Computed values

With r2SCAN+SOC, we obtain for Hf substituting for Zr in ZrPd2Cu (Pmmn) (1 in 8) a density of states within about 0.4 eV of the Fermi level of 0.406 states/eV per atom.
With DFT-r2SCAN, we obtain for a Li dopant on an Al site (Li_Al) in Pt2CuAl intermetallic (P4/mmm, No. 123) (25% Li doping) a lattice constant a of 3.963 Å, a lattice constant c of 3.475 Å, a mean distance from the doped site to its 12 nearest neighbours of 2.694 Å and a change in volume per atom of -0.736 %.
With r2SCAN+SOC, we obtain for the (100) surface of CuSn2 (Pnma) (5.3 Å film) (remark: doubtful) a density of states within about 0.2 eV of the Fermi level of 0.522 states/eV per atom.
With SCAN+rVV10, we obtain for the lanthanum rhodium silver arsenide La2Rh4AgAs3 (P-4m2, No. 115) a density of states within about 0.4 eV of the Fermi level of 0.496 states/eV per atom.
Calculations on a Sn dopant on a Si site (Sn_Si) in HfSi2O6 (C2/c, No. 15) (25% Sn doping) with DFT-HSE06 yield a calculated widest gap near the Fermi level of 5.866 eV and a calculated gap between filled and empty levels of 5.866 eV.
Calculations on VCo4Ga3 (I4/mmm) with DFT-PBEsol yield a bulk modulus of 210 GPa.
Calculations on the (100) surface of Rb2NaZrOF5 (I4mm) (12.3 Å film) with DFT-r2SCAN yield a surface energy of 0.39 J/m2.
With PET-MAD-S 1.6 (machine-learned potential), we obtain for the lead mercury fluoride Pb2HgF6 (Immm, No. 71) a volume of 16.2 Å³/atom.
Calculations on a (100) film of Pd2Zn5 intermetallic (approximately 13 Å thick) with DFT-PBEsol yield a lattice constant a of 2.709 Å, a lattice constant b of 8.707 Å, a mean distance to the nearest neighbour of 2.555 Å and a height between the outermost atoms of 12.24 Å.
Calculations on a neutral Sc-on-Sb antisite defect (Sc_Sb) in Sc4SbS3 (P63/mmc, No. 194) (48 atoms per supercell) with DFT-r2SCAN yield a density of states within about 0.4 eV of the Fermi level of 0.513 states/eV per atom.
Calculations on the (010) face of MnFe3Co2 intermetallic (Cmmm, No. 65) (11.9 Å thick) with HSEsol yield a net magnetic moment of 2.66 μB/atom.
Calculations on a neutral O interstitial in La2BiO5 (P1) (32-atom cell) with DFT-HSE06 yield a largest shift of a host atom of 1.942 Å.